Computed values

| compound | case | theory | remark | VBM spin splitting (minority − majority) [eV] |
|---|---|---|---|---|
| γ-polytype InSe (R3m) where Sn occupies 6.25% of the In sites, dopant density 1.1 × 10²¹ cm⁻³ | bulk layered, fixed cell of the undoped crystal (r2SCAN+rVV10), periodic neutral dopants, upper-half site (along z) with 3 Se and 1 In nearest neighbors, 3m site, SOC excluded | HSE06 on r2SCAN+rVV10 geometries | not checked against measurements; another form is close in energy, and other methods may prefer it; unreliable, as the coarse k-mesh may polarize the carriers falsely; its carriers are neither clearly free nor bound | 0.019 |